DFT results

HSE06 run on YAsS (Cmce) finished: theoretical band-gap energy = 0.0 eV
r2SCAN run on BaNiAs2 (Cmcm), (111) surface, no spin finished: surface energy γ = 0.6 J/m²
r2SCAN+rVV10 run on K4IrCuSn9 (Fmm2) finished: magnetization M = 0.0 μB/atom
r2SCAN+rVV10 run on Ca4Cd2As2Se3 (P-3m1) finished: theoretical density = 4.66 g/cm3, energy relative to competing phases = 12 meV atom⁻¹, E_coh = 3.94 eV atom⁻¹
r2SCAN+U+rVV10 run on TiO(NO3)2 (titanyl nitrate) (Cmc2_1), (010) surface plane finished: surface energy γ = 0.2 J/m²
r2SCAN run on MnFe2Ge2 (Pmma) finished: largest atomic magnetic moment = 3.51 μB, saturation magnetic polarisation J_s = 0.00 T, absolute value of the spin polarization at E_F = 0.00 %, energy advantage of parallel spin alignment over the best alternative arrangement = -28 meV per magnetic atom
r2SCAN run on K2NaSrCaY3Mn4O16 (P-1) finished: formation enthalpy = -2.7 eV atom⁻¹
r2SCAN+rVV10 run on CsTlI4 (P2_1/c) finished: theoretical density = 5.09 g/cm3, energy relative to competing phases = 24 meV atom⁻¹, E_coh = 2.34 eV atom⁻¹